Computed values

r2SCAN+rVV10 predicts that cubic rocksalt (B1) ZnO with sodium and yttrium substituting 4.17% and 4.17% of the cations, respectively (stress-free, one quasi-random Zn44Na2Y2O48 cell) has an effective coordination of Zn atoms of 5.9, an average bond distance of Zn to its bonded neighbors of 2.130 Å, an effective coordination of Y atoms of 6.0, an average bond distance of Y to its bonded neighbors of 2.232 Å, an effective coordination of Na atoms of 6.0 and an average bond distance of Na to its bonded neighbors of 2.276 Å.

r2SCAN+rVV10 predicts that Ce-doped zinc-blende Zn0.67Mg0.33O (2.08% of cation sites) with 2.08% compensating cation vacancies (stress-free, one quasi-random Zn30Mg16CeO48 cell) has an effective coordination of Zn atoms of 4.0, an average bond distance of Zn to its bonded neighbors of 1.970 Å, an effective coordination of Mg atoms of 4.0, an average bond distance of Mg to its bonded neighbors of 1.959 Å, an effective coordination of Ce atoms of 4.4 and an average bond distance of Ce to its bonded neighbors of 2.210 Å.